{"compound": "monoclinic ZrO2", "space_group": "P21/c", "system": "F on O's site next to a vacancy of O, charge 0, spin 1/2, on the O site with 4 Zr at a mean 2.21 Å and the O site with 3 Zr at a mean 2.09 Å, about C1 symmetry, nucleus: Zr with 5 O at 2.11 to 2.23 Å and 1 F at 2.23 Å, with the most spin", "method": "r²SCAN on HSE06 geometries", "remark": "hardly checked against measurements for such a metal; the orbital term is left out, and may be large; the isotropic part lacks core polarization; in a test radical the isotropic part was over 25% off the all-electron value", "Zr-91 spin-dipolar hyperfine constant A_dip (A∥ = A_iso + 2A_dip) [MHz]": -9.88}
{"compound": "HfZrO4", "space_group": "Pc", "system": "vacancy of O next to a vacancy of Zr, polar orthorhombic phase, Hf and Zr in alternate (001) planes, charge -1, spin 1/2, on the O site with 1 Hf and 2 Zr at a mean 2.11 Å, about C1 symmetry, nucleus: Zr with 8 O at 2.04 to 2.73 Å, 2.73 Å from the atom with the most spin", "method": "DD-PBE0 on HSE06 geometries", "remark": "this charge is never the stable one; the isotropic part lacks core polarization", "Zr-91 spin-dipolar hyperfine constant A_dip (A∥ = A_iso + 2A_dip) [MHz]": 0.24}